Calculated properties

With r²SCAN+rVV10, we obtain for (N2H6)(HPO3F)2 (C2/c, no. 15) an elastic modulus c11 of 47.4 GPa, an elastic modulus c12 of 15.6 GPa, an elastic modulus c13 of 14.8 GPa, an elastic modulus c22 of 66.5 GPa, an elastic modulus c23 of 35.2 GPa and an elastic modulus c33 of 51.4 GPa.
With DFT-r2SCAN, we obtain for Pd2PtGe4 (C2/m, no. 12) an elastic modulus c46 of 18.4 GPa.
Calculations on Co3GeN (Cmcm) with DFT-r2SCAN yield an elastic modulus c11 of 297 GPa, an elastic modulus c12 of 134 GPa, an elastic modulus c13 of 120 GPa, an elastic modulus c22 of 265 GPa, an elastic modulus c23 of 184 GPa and an elastic modulus c33 of 338 GPa.
Calculations on K3NaFeCl6 (C2/c) with r²SCAN+U+rVV10 (remark: elastically unstable) yield an elastic modulus c46 of -2.1 GPa.
Calculations on Cu3SbS4 (P-43m, no. 215) with DFT-r2SCAN yield an elastic modulus c11 of 100 GPa, an elastic modulus c12 of 65.8 GPa and an elastic modulus c44 of 36.7 GPa.
Calculations on CaCuF6 (P-1, no. 2) with DFT-r2SCAN yield an elastic modulus c24 of -6.9 GPa, an elastic modulus c25 of 5.5 GPa, an elastic modulus c26 of 1.0 GPa, an elastic modulus c34 of 18.5 GPa, an elastic modulus c35 of -7.7 GPa and an elastic modulus c36 of -5.1 GPa.
Calculations on MgZnV4O10 (Amm2) with r²SCAN+U yield an elastic modulus c44 of 15.4 GPa, an elastic modulus c55 of 34.9 GPa and an elastic modulus c66 of 82.2 GPa.
Calculations on MnNi6Ga5 (Cmmm) with DFT-r2SCAN yield an elastic modulus c11 of 285 GPa, an elastic modulus c12 of 71.2 GPa, an elastic modulus c13 of 160 GPa, an elastic modulus c22 of 276 GPa, an elastic modulus c23 of 159 GPa and an elastic modulus c33 of 196 GPa.
With DFT-r2SCAN, we obtain for CsCr5S8 (C2/m) an elastic modulus c46 of 8.9 GPa.
Calculations on Sc2CoGaSe (P4/nmm, no. 129) with DFT-r2SCAN yield an elastic modulus c11 of 153 GPa, an elastic modulus c12 of 52.4 GPa, an elastic modulus c13 of 47.7 GPa, an elastic modulus c33 of 193 GPa, an elastic modulus c44 of 44.5 GPa and an elastic modulus c66 of 86.3 GPa.
With DFT-r2SCAN, we obtain for Co5MnS8 (F-43m, no. 216) an elastic modulus c11 of 171 GPa, an elastic modulus c12 of 73.3 GPa and an elastic modulus c44 of 62.5 GPa.
With DFT-r2SCAN, we obtain for TiIr2Al8 (Immm, no. 71) an elastic modulus c11 of 255 GPa, an elastic modulus c12 of 98.8 GPa, an elastic modulus c13 of 112 GPa, an elastic modulus c22 of 219 GPa, an elastic modulus c23 of 76.6 GPa and an elastic modulus c33 of 239 GPa.
With DFT-r2SCAN, we obtain for Zr3Pt2 (P4/mbm, no. 127) (remark: elastically unstable) an elastic modulus c11 of 156 GPa, an elastic modulus c12 of 208 GPa, an elastic modulus c13 of 131 GPa, an elastic modulus c33 of 202 GPa, an elastic modulus c44 of 57.9 GPa and an elastic modulus c66 of 54.3 GPa.
With DFT-r2SCAN, we obtain for La2Mg4RhAg (Amm2, no. 38) an elastic modulus c11 of 68.3 GPa, an elastic modulus c12 of 46.1 GPa, an elastic modulus c13 of 29.6 GPa, an elastic modulus c22 of 66.2 GPa, an elastic modulus c23 of 31.2 GPa and an elastic modulus c33 of 92.1 GPa.
With r²SCAN+rVV10, we obtain for ZrTa2Se6 (C2/m, no. 12) an elastic modulus c44 of 41.0 GPa, an elastic modulus c55 of 28.0 GPa, an elastic modulus c66 of 25.6 GPa, an elastic modulus c15 of 3.7 GPa, an elastic modulus c25 of 10.6 GPa and an elastic modulus c35 of 30.2 GPa.
Calculations on Cu2Nb8O21 (C2/m, no. 12) with DFT-r2SCAN yield an elastic modulus c44 of 65.6 GPa, an elastic modulus c55 of 75.0 GPa, an elastic modulus c66 of 83.8 GPa, an elastic modulus c15 of -1.3 GPa, an elastic modulus c25 of -2.9 GPa and an elastic modulus c35 of -6.4 GPa.
Calculations on bixbyite Ni2O3 with r²SCAN+U yield an elastic modulus c11 of 301 GPa, an elastic modulus c12 of 131 GPa and an elastic modulus c44 of 86.5 GPa.
Calculations on Cu8Al2Si (C2/m, no. 12) with DFT-r2SCAN yield an elastic modulus c11 of 256 GPa, an elastic modulus c12 of 131 GPa, an elastic modulus c13 of 74.9 GPa, an elastic modulus c22 of 196 GPa, an elastic modulus c23 of 126 GPa and an elastic modulus c33 of 265 GPa.
Calculations on SrPt2P (P6_222, no. 180) with DFT-r2SCAN yield an elastic modulus c11 of 168 GPa, an elastic modulus c12 of 101 GPa, an elastic modulus c13 of 102 GPa, an elastic modulus c33 of 158 GPa and an elastic modulus c44 of 29.0 GPa.
With DFT-r2SCAN, we obtain for Dy4B6O15 (C2/c, no. 15) an elastic modulus c46 of 27.7 GPa.
With DFT-r2SCAN, we obtain for YMgZn2Ga2 (P-3m1, no. 164) an elastic modulus c11 of 184 GPa, an elastic modulus c12 of 37.4 GPa, an elastic modulus c13 of 33.7 GPa, an elastic modulus c33 of 111 GPa, an elastic modulus c44 of 37.2 GPa and an elastic modulus c14 of 4.8 GPa.
Calculations on C3H11NO7P2Zn (P-1, no. 2) with r²SCAN+rVV10 yield an elastic modulus c45 of 2.3 GPa, an elastic modulus c46 of -2.7 GPa and an elastic modulus c56 of -0.2 GPa.
Calculations on La4Ag3 (I4/mmm, no. 139) with DFT-r2SCAN yield an elastic modulus c11 of 55.8 GPa, an elastic modulus c12 of 22.5 GPa, an elastic modulus c13 of 31.3 GPa, an elastic modulus c33 of 51.1 GPa, an elastic modulus c44 of 21.7 GPa and an elastic modulus c66 of 23.8 GPa.
Calculations on CoNi6Rh (P4/mmm, no. 123) with DFT-r2SCAN yield an elastic modulus c11 of 303 GPa, an elastic modulus c12 of 167 GPa, an elastic modulus c13 of 182 GPa, an elastic modulus c33 of 306 GPa, an elastic modulus c44 of 147 GPa and an elastic modulus c66 of 130 GPa.
With r²SCAN+rVV10, we obtain for C6H8BKN4 (Cmc2_1, no. 36) an elastic modulus c11 of 17.3 GPa, an elastic modulus c12 of 7.2 GPa, an elastic modulus c13 of 7.5 GPa, an elastic modulus c22 of 18.6 GPa, an elastic modulus c23 of 10.7 GPa and an elastic modulus c33 of 20.4 GPa.
With DFT-r2SCAN, we obtain for Mn17S18 (R-3m, no. 166) an elastic modulus c11 of 118 GPa, an elastic modulus c12 of 57.4 GPa, an elastic modulus c13 of 40.4 GPa, an elastic modulus c33 of 147 GPa, an elastic modulus c44 of 17.0 GPa and an elastic modulus c14 of -6.8 GPa.
Calculations on NaCo3(HAsO4)2(AsO4) (C2/c) with r²SCAN+U yield an elastic modulus c46 of 7.4 GPa.
Calculations on Ca2(PO4)Cl (Pbcm, no. 57) with DFT-r2SCAN yield an elastic modulus c44 of 39.9 GPa, an elastic modulus c55 of 36.2 GPa and an elastic modulus c66 of 45.8 GPa.
Calculations on La2Mg4RuCu (Amm2, no. 38) with DFT-r2SCAN yield an elastic modulus c11 of 69.4 GPa, an elastic modulus c12 of 47.7 GPa, an elastic modulus c13 of 29.0 GPa, an elastic modulus c22 of 73.7 GPa, an elastic modulus c23 of 29.2 GPa and an elastic modulus c33 of 83.5 GPa.
Calculations on ScNbRh6 (Fm-3m, no. 225) with DFT-r2SCAN yield an elastic modulus c11 of 361 GPa, an elastic modulus c12 of 179 GPa and an elastic modulus c44 of 167 GPa.
Calculations on Rb2SiS3 (C2/m, no. 12) with r²SCAN+rVV10 yield an elastic modulus c44 of 6.0 GPa, an elastic modulus c55 of 13.4 GPa, an elastic modulus c66 of 3.7 GPa, an elastic modulus c15 of 7.1 GPa, an elastic modulus c25 of -0.1 GPa and an elastic modulus c35 of -0.3 GPa.
Calculations on WMo3Se4S4 (P3m1, no. 156) with r²SCAN+rVV10 yield an elastic modulus c11 of 214 GPa, an elastic modulus c12 of 52.0 GPa, an elastic modulus c13 of 10.8 GPa, an elastic modulus c33 of 48.8 GPa, an elastic modulus c44 of 15.6 GPa and an elastic modulus c14 of 0.0 GPa.